Relaxed structures from a DFT study of the aqueous equilibrium [Pt(C3H2O4)(H2O)2] ⇌ [Pt(C3H2O4)(OH)(H2O)]⁻ + H⁺; ligand, in any protonation state: malonate

They can include metastable forms and fragments. Learned potentials proposed many of the starting structures.

A dissolved species (3 C, 5 H, 6 O and 1 Pt atoms, charge -1, singlet), relaxed in B3LYP-D4 in a continuum of water:
15
pbc="F F F"
Pt -0.185 -1.093 -0.299
O 1.547 -0.272 0.286
C 1.646 0.967 0.669
O 2.742 1.45 0.974
C 0.379 1.806 0.77
C -0.503 1.837 -0.476
O -0.862 0.711 -1
O -0.88 2.923 -0.939
H -0.23 1.369 1.581
H 0.647 2.829 1.052
O -1.957 -1.999 -0.91
O 0.408 -2.904 0.312
H 1.31 -2.825 0.656
H -2.156 -1.827 -1.848
H -1.905 -2.969 -0.826

A dissolved species (3 C, 7 H, 7 O and 1 Pt atoms, charge -1, singlet), relaxed in B3LYP-D4 in a continuum of water:
18
pbc="F F F"
Pt 0.726 0.521 -1.125
O -0.197 -1.286 -0.785
C -1.037 -1.584 0.152
O -1.517 -2.726 0.245
C -1.432 -0.523 1.175
C -0.676 -0.731 2.498
O 0.591 -0.554 2.486
O -1.317 -1.063 3.515
H -1.199 0.48 0.791
H -2.509 -0.607 1.362
O 1.873 0.281 0.53
O 1.616 2.267 -1.517
O -0.445 0.783 -2.808
H 2.472 2.063 -1.925
H -0.146 1.569 -3.302
H 1.303 -0.059 1.361
H -0.376 0.036 -3.431
H 2.27 1.134 0.778

A dissolved species (3 C, 7 H, 7 O and 1 Pt atoms, charge -1, singlet), relaxed in B3LYP-D4 in a continuum of water:
18
pbc="F F F"
Pt 1.771 0.63 1.294
O -3.187 -0.541 -3.069
C -2.512 -0.742 -2.071
O -2.925 -1.571 -1.128
C -1.162 -0.07 -1.885
C -0.474 -0.202 -0.536
O 0.54 0.543 -0.371
O -0.91 -1.025 0.314
H -0.486 -0.5 -2.644
H -1.263 0.994 -2.146
O 2.849 2.013 0.344
O 0.708 -0.855 2.352
O 3.001 0.764 2.864
H 2.392 2.213 -0.487
H 3.639 1.466 2.668
H -0.042 -1.067 1.726
H -2.241 -1.563 -0.384
H 0.302 -0.488 3.156

A dissolved species (3 C, 7 H, 7 O and 1 Pt atoms, charge -1, singlet), relaxed in B3LYP-D4 in a continuum of water:
18
pbc="F F F"
Pt -1.596 1.117 -1.029
O -0.716 -0.051 0.447
C 0.475 -0.482 0.475
O 1.339 -0.28 -0.423
C 0.845 -1.279 1.715
C 2.181 -2.003 1.736
O 2.476 -2.761 2.647
O 3.025 -1.772 0.744
H 0.053 -2.01 1.932
H 0.847 -0.581 2.571
O 0.15 1.193 -2.212
O -3.235 1.005 0.101
O -2.486 2.226 -2.434
H 0.492 2.101 -2.262
H -3.981 1.369 -0.4
H -3.248 2.677 -2.039
H 0.803 0.672 -1.662
H 2.576 -1.142 0.094

A dissolved species (3 C, 5 H, 6 O and 1 Pt atoms, charge -1, singlet), relaxed in B3LYP-D4 in a continuum of water:
15
pbc="F F F"
Pt 0.23 -0.296 -1.083
O 1.582 1.104 2.554
C 0.886 0.648 1.637
O 1.386 0.361 0.479
C -0.598 0.374 1.87
C -1.555 0.975 0.848
O -1.351 0.737 -0.415
O -2.52 1.651 1.218
H -0.879 0.717 2.87
H -0.731 -0.722 1.827
O -0.806 -0.943 -2.668
O 1.854 -1.368 -1.823
H -1.704 -0.585 -2.603
H 2.591 -0.787 -2.085
H 1.614 -1.865 -2.627

A dissolved species with 12 outer waters (3 C, 29 H, 18 O and 1 Pt atoms, charge -1, singlet), relaxed in B3LYP-D4 in a continuum of water:
51
pbc="F F F"
Pt 0.725 -0.996 -0.379
O 2.444 -0.379 0.475
C 2.534 0.743 1.121
O 3.604 1.089 1.64
C 1.29 1.608 1.254
C 0.566 1.921 -0.047
O 0.285 0.943 -0.848
O 0.239 3.088 -0.307
H 0.578 1.05 1.888
H 1.545 2.543 1.762
O -1.041 -1.624 -1.246
O 1.108 -2.917 0.106
H 2.065 -3.032 0.263
H -1.193 -1.287 -2.193
H -1.083 -2.626 -1.284
O 2.733 -2.989 3.623
H 2.902 -3.835 4.065
H 1.786 -3.031 3.341
O -1.485 -0.778 -3.664
H -2.435 -0.619 -3.777
H -1.059 0.122 -3.703
O 3.933 3.557 2.848
H 4.868 3.583 3.099
H 3.814 2.676 2.422
O -1.369 -0.619 2.825
H -0.845 -1.441 2.707
H -1.853 -0.503 1.982
O -2.802 5.973 -2.36
H -2.687 6.234 -3.285
H -2.424 5.06 -2.309
O -2.861 -0.324 0.38
H -3.635 -0.884 0.543
H -2.274 -0.862 -0.202
O -0.729 -4.249 -1.197
H -1.291 -4.724 -0.566
H 0.072 -3.956 -0.674
O -3.726 1.666 -1.354
H -3.411 0.963 -0.735
H -4.089 1.183 -2.112
O 0.179 -2.966 2.585
H 0.487 -2.998 1.628
H -0.336 -3.775 2.723
O -1.781 3.432 -2.18
H -2.479 2.801 -1.878
H -1.064 3.349 -1.506
O 3.888 -2.7 1.084
H 3.553 -2.847 1.998
H 3.586 -1.793 0.874
O -0.168 1.559 -3.511
H 0.136 1.323 -2.606
H -0.801 2.285 -3.314

A dissolved species with 12 outer waters (3 C, 29 H, 18 O and 1 Pt atoms, charge -1, singlet), relaxed in B3LYP-D4 in a continuum of water:
51
pbc="F F F"
Pt 0.793 -0.93 0.428
O 1.604 0.063 1.98
C 1.381 1.327 2.213
O 2.074 1.948 3.024
C 0.194 2.013 1.553
C -0.002 1.875 0.055
O 0.301 0.78 -0.538
O -0.507 2.821 -0.585
H -0.713 1.575 2.011
H 0.207 3.076 1.816
O 0.042 -1.927 -1.215
O 1.196 -2.701 1.31
H 1.935 -2.608 1.93
H -0.911 -1.642 -1.383
H 0.077 -2.922 -1.095
O -2.925 0.934 2.664
H -2.93 0.106 2.123
H -3.825 1.003 3.015
O 0.061 0.981 -4.448
H 0.669 0.309 -4.041
H -0.221 0.589 -5.289
O 0.142 -1.152 4.288
H -0.395 -1.826 3.821
H 0.712 -0.796 3.583
O 3.49 0.083 -1.359
H 3.364 1.04 -1.158
H 2.941 -0.367 -0.687
O -2.36 -0.956 -1.55
H -2.982 -1.421 -2.129
H -2.242 -0.044 -1.946
O -1.952 1.477 -2.633
H -1.479 2.012 -1.959
H -1.264 1.298 -3.32
O 0.433 -4.446 -0.517
H 1.144 -4.863 -1.028
H 0.881 -3.982 0.241
O -1.087 5.269 0.537
H -0.878 4.389 0.141
H -1.437 5.791 -0.2
O -2.927 -1.372 1.193
H -2.265 -1.989 1.581
H -2.672 -1.233 0.257
O -1.127 -2.995 2.552
H -1.326 -3.922 2.748
H -0.237 -2.989 2.092
O 1.684 -0.868 -3.276
H 2.37 -0.454 -2.702
H 1.092 -1.311 -2.633
O 3.092 2.775 -0.759
H 3.895 3.303 -0.893
H 2.89 2.88 0.184
